Calculated properties

BaSrAuO2I [C2/m] by r2SCAN+D4 (remark: doubtful: it includes the strain energy of another functional's geometry) => mixing energy relative to Ba2AuO2I and Sr2AuO2I in the R-3m structure 5.467 meV atom⁻¹